A surface Co atom (bonded to 7 Si, and to Si of the adsorbate; 0.4 Å below the adsorbate-free surface's top heavy atom) beside reacted SiMeCl3 (split into CH3Cl2Si (on Co and Si) and Cl (on Co and Si)) on bare CoSi2(111), ending in a Si-Co-Si trilayer (coverage 0.91 per nm²) was studied in r2SCAN on r2SCAN+rVV10 geometries (remark: other products may be lower), where its net Bader charge of the cobalt atom in the ground state equals -1.11 e and its final-state partial charge on Co from Bader analysis, including the charge of the core hole equals -0.81 e.
Within r2SCAN on r2SCAN+rVV10 geometries, a surface Co atom (bonded to 9 Co, and to Mo of the adsorbate; level with the adsorbate-free surface's top heavy atom) beside reacted MoO2Cl2 (split into ClMoO2 (on Co) and Cl (on Co)) on bare Co(0001) (coverage 1.19 per nm²) (remark: other products may be lower) is found to have a net Bader charge of the cobalt atom in the ground state of -0.26 e, a final-state partial charge on Co from Bader analysis, including the charge of the core hole of -0.31 e, a Co atomic spin moment (ground state) of 1.48 μ_B and a local spin magnetic moment on Co in the core-hole state of 0.30 μ_B.